DFT results

* WO3 (Pm-3m): PBEsol calculated smallest direct gap 1.617 eV; vs lab value: WO3 (P21/c): smallest direct gap = 3.5 eV (direct optical gap, photoelectrochemical)